Computed values

compound & space group & case & method & result \\
\hline
Mo₂PtNi intermetallic & No. 139 & - & WC & DOS near EF (about ±0.2 eV) 1.028 states/eV per atom; average electron speed at the Fermi level 3.560 10⁵ m/s \\
Cu₃Ir₄Ge₂ (copper iridium germanide) & No. 164 & - & BLYP & DOS near EF (about ±0.2 eV) 0.593 states/eV per atom \\
VRuNi intermetallic & No. 187 & - & HISS & DOS near EF (about ±0.2 eV) 0.479 states/eV per atom; average electron speed at the Fermi level 5.057 10⁵ m/s; G_Hill 95.35 GPa; E_Hill 256.6 GPa; C11 459.1 GPa; C12 183.8 GPa \\
NbPt intermetallic & No. 51 & - & r2SCAN+rVV10 & DOS near EF (about ±0.2 eV) 0.810 states/eV per atom; average electron speed at the Fermi level 4.377 10⁵ m/s; ħω_p (directional average) 5.847 eV; product of resistivity and electron mean free path, averaged over directions 8.544 10⁻¹⁶ Ω m² \\
Ta2WRu3 & Amm2 & - & LAK & DOS near EF (about ±0.2 eV) 0.722 states/eV per atom \\
alpha-Rh₂As & - & - & GAM & DOS near EF (about ±0.2 eV) 0.388 states/eV per atom; average electron speed at the Fermi level 7.230 10⁵ m/s; ħω_p (directional average) 5.936 eV; product of resistivity and electron mean free path, averaged over directions 10.46 10⁻¹⁶ Ω m² \\
La3In2Ga & P-3m1 & - & LDA & DOS near EF (about ±0.2 eV) 0.588 states/eV per atom \\
ZnNbCu₄ intermetallic & No. 216 & lattice parameters set to MgNbCu₄ values & r2SCAN-L & DOS near EF (about ±0.2 eV) 0.879 states/eV per atom \\
SrMgAg₅ intermetallic & No. 119 & - & optB88-vdW & DOS near EF (about ±0.2 eV) 0.379 states/eV per atom \\
Sr₂Zn₃ intermetallic & No. 71 & - & HSE06 & DOS near EF (about ±0.2 eV) 0.463 states/eV per atom \\
IrRhCdPb intermetallic & No. 216 & lattice parameters set to IrRhCdGa values & LDA+SOC & DOS near EF (about ±0.2 eV) 0.557 states/eV per atom; average electron speed at the Fermi level 4.312 10⁵ m/s \\
Mo2TiS3Se3 & P3m1 & on the lattice of Hf2TiS3Se3 & LDA & DOS near EF (about ±0.2 eV) 0.523 states/eV per atom \\
Ta₂V₄CN₂ & No. 5 & - & r2SCAN & DOS near EF (about ±0.2 eV) 0.431 states/eV per atom \\
TaCuGaAl intermetallic & No. 47 & - & LDA & DOS near EF (about ±0.2 eV) 0.235 states/eV per atom; average electron speed at the Fermi level 6.915 10⁵ m/s \\
Au₃Ag₂ intermetallic & No. 12 & at 4 gigapascals & r2SCAN & DOS near EF (about ±0.2 eV) 0.245 states/eV per atom \\
fluorite-type platinum dialuminide & - & -3.6% uniaxial deformation along [001] & PBEsol & DOS near EF (about ±0.2 eV) 0.392 states/eV per atom; average electron speed at the Fermi level 9.825 10⁵ m/s; E(ε) − E(0) 7.104 meV per atom; tension-positive uniaxial stress -3.870 GPa \\
BaIr₂P₂ (barium iridium phosphide) & No. 139 & lattice parameters set to BaIr₂As₂ values & rev-vdW-DF2 & DOS near EF (about ±0.2 eV) 0.571 states/eV per atom \\
Ag₂ZnGeTe₄ & No. 121 & - & optPBE-vdW & DOS near EF (about ±0.2 eV) 0.172 states/eV per atom \\
BaGa4Zn3 & P4/mmm & - & vdW-DF-C09 & DOS near EF (about ±0.2 eV) 0.394 states/eV per atom \\
Y₄InZn intermetallic & No. 123 & - & r2SCAN & DOS near EF (about ±0.2 eV) 1.121 states/eV per atom \\
NbRuAl₂ intermetallic & No. 123 & - & LDA & DOS near EF (about ±0.2 eV) 0.570 states/eV per atom; average electron speed at the Fermi level 4.138 10⁵ m/s \\
Ta₃Nb₂Ag intermetallic & No. 123 & - & r2SCAN+SOC & DOS near EF (about ±0.2 eV) 0.924 states/eV per atom \\
Y₄Ru₃In intermetallic & No. 123 & - & HSE06 & DOS near EF (about ±0.2 eV) 0.444 states/eV per atom \\
AgCu₆Si (silver copper silicide) & No. 187 & - & HSE06 & DOS near EF (about ±0.2 eV) 0.216 states/eV per atom \\